According to DFT-HSE06, the Ir3 Ru2 Zn1 (110) surface [P4/mmm] (3.8 Å slab) has an E_vac − E_F of 5.16 eV.

According to DFT (LDA), the Sn1 Te3 (001) surface [P4/nmm] (12.9 Å slab) has an E_vac − E_F of 5.20 eV.